Computed values

When a neutral vacant cadmium site (3-fold site) in trigonal BaCd2CSe (No. 156) (-1% biaxial strain in the (0001) plane of the ordered structure, 30-atom supercell) is calculated with PBE, the mean outward shift of the defect site's first shell of neighbours is 0.257 Å and the largest shift of a host atom is 0.259 Å.
When a neutral Mo vacancy (site 5 of 5) in WMo7N8 (Pmm2) (32-atom cell) is calculated with r²SCAN, the mean outward shift of the defect site's first shell of neighbours is 0.003 Å and the largest shift of a host atom is 0.098 Å.
We ran PBE on a neutral C-on-N antisite in Ti4Al2CN (P-3m1) (32-atom cell) and found that its mean outward shift of the defect site's first shell of neighbours is 0.007 Å and its largest shift of a host atom is 0.011 Å.
We ran r²SCAN on a neutral vacant oxygen site (site 4 of 8) in monoclinic NbWTi2O8 (No. 6) (24 atoms/cell) and found that its mean outward shift of the defect site's first shell of neighbours is 0.019 Å and its largest shift of a host atom is 0.233 Å.